DFT results

We ran optB88-vdW//r2SCAN+rVV10 on the reaction Mo(MeCp)(CO)2(NO) → C8H6MoNO3* + H* (by C-H scission; Mo(MeCp)(CO)2(NO) = dicarbonyl(methylcyclopentadienyl)(nitrosyl)molybdenum) on clean (111) surface of platinum (simulation cell cross-section 1.07 nm²) (remark: not checked against measurements; its electronic state is in doubt) and found that its ΔE, separated reactants → adsorbed products is -2.36 eV. When the reaction [C6H6N]* + RuCp2 → C5H5* + [C6H6N]Ru(C5H5) (RuCp2 = bis(cyclopentadienyl)ruthenium) at a full inhibitor layer of aniline (bound by aniline → C6H6N* + ½ H2; 5.4 per nm²), less one molecule per cell, on clean (111) surface of copper (simulation cell cross-section 1.48 nm²) is calculated with optB88-vdW//r2SCAN+rVV10 (remark: not checked against measurements), the net reaction energy with reactants and products at infinite separation is 2.49 eV.